## β-Ga2O3, substitutional Ca on the Ga site next to substitutional Zr on the Ga site, charge +1, spin 1/2, on the Ga site with 6 O at a mean 2.00 Å and the Ga site with 6 O at a mean 2.00 Å, about C1 symmetry, nucleus: Ga with 6 O at 1.94 to 2.08 Å, 4.35 Å from the atom with the most spin
HSE results
remark: the isotropic part lacks core polarization
isotropic ⁶⁹Ga hyperfine coupling a: -9.46 MHz
axial ⁶⁹Ga hyperfine coupling b (A∥ = a + 2b): 0.78 MHz

## α-GaN, substitutional Ca on the Ga site next to substitutional Sc on the Ga site, charge +1, spin 1, about Cs symmetry, nucleus: Ga with 4 N at 1.92 to 1.96 Å, 1.96 Å from the atom with the most spin, mean of 2 alike
DD-PBE0 on HSE06 geometries results
remark: the isotropic part lacks core polarization
isotropic ⁶⁹Ga hyperfine coupling a: -47.2 MHz
axial ⁶⁹Ga hyperfine coupling b (A∥ = a + 2b): 1.10 MHz

## zinc-blende GaAs, As on the Ga site next to substitutional Te on the As site, charge 0, spin 1/2, about C3v symmetry, nucleus: Ga with 4 As at 2.45 to 2.46 Å, 3.18 Å from the atom with the most spin, mean of 3 alike
HSE results
remark: rough, as it's sensitive to the k-mesh; the isotropic part lacks core polarization
isotropic ⁶⁹Ga hyperfine coupling a: -13.6 MHz
axial ⁶⁹Ga hyperfine coupling b (A∥ = a + 2b): -1.48 MHz